Computed values

crystal & space group & case & functional & remark & substitution energy [eV] \\
\hline
Pb₄Sn₂S₃Se₃ & P1, triclinic & Tl_Pb defect (site 4 of 4), on 1 of 8 sublattice sites & PBEsol & doubtful & 0.50 \\
alpha-Co & P6₃/mmc, hexagonal & Zr_Co defect, on 1 of 36 sublattice sites & TM & doubtful: it includes the strain energy of another functional's geometry & 0.56 \\
NbMo₃Se₇Te & P1, triclinic & W_Mo defect (next to 5 Se and 1 Te), on 1 of 6 sublattice sites & mBEEF & doubtful: it includes the strain energy of another functional's geometry & 0.45 \\
Sr2Ir3PtGa4 & P-4m2 & Si substituting for Ga (site 1 of 3), 1 in 16 & optB88-vdW & doubtful: it includes the strain energy of another functional's geometry & -0.35 \\
gamma-GaSe & R3m & Te substituting for Se (site 2 of 2), 1 in 14 & MACE-MPA-0+D3(BJ) (machine-learned potential) & - & 0.62 \\
Pt₂AgSe₄ & P2/m, monoclinic & Cl_Se defect (next to 1 Ag and 3 Pt), on 1 of 16 sublattice sites & HSE06 & doubtful: it includes the strain energy of another functional's geometry & 0.94 \\
D022 NbPd₃ & I4/mmm, tetragonal & Re_Pd defect (site 1 of 2), on 1 of 27 sublattice sites & rev-vdW-DF2 & doubtful: it includes the strain energy of another functional's geometry & 1.38 \\
ε-FeSi-type NiSi & - & Ge_Si defect, on 1 of 16 sublattice sites & r²SCAN & - & 0.72 \\
Mg₂Ga₂Al₃ & C2/m, monoclinic & In_Ga defect, on 1 of 8 sublattice sites & MS-PBEl & doubtful: it includes the strain energy of another functional's geometry & 0.55 \\
In5Al3N8 & Pm & O substituting for N (site 1 of 6), 1 in 16 & HSE06 & - & -1.80 \\
IrPdGe & P4/nmm & Ru substituting for Ir, 1 in 8 & PBEsol & - & 0.43 \\
A15 Mo₃Al & - & Zn_Al defect, on 1 of 8 sublattice sites & LDA & doubtful: it includes the strain energy of another functional's geometry & 0.92 \\